Calculated properties

* orthorhombic Ge2NiO8Pd [Imm2, #44]: PET-MAD-S 1.6 (machine-learned potential) lowest Γ-point phonon frequency excluding acoustic modes (imaginary reported as negative) 78.06 cm⁻¹
* CdBe4S3Te2 [Imm2]: PET-OMAD-S (machine-learned potential) lowest Γ-point phonon frequency excluding acoustic modes (imaginary reported as negative) 43.97 cm⁻¹
* tetragonal FeNb3 [P4/mmm, #123]: MACE-MPA-0 (machine-learned potential) lowest Γ-point phonon frequency excluding acoustic modes (imaginary reported as negative) 145.9 cm⁻¹
* CrPt4PdP [P4/mmm]: PET-OMat-S (machine-learned potential) lowest Γ-point phonon frequency excluding acoustic modes (imaginary reported as negative) 58.71 cm⁻¹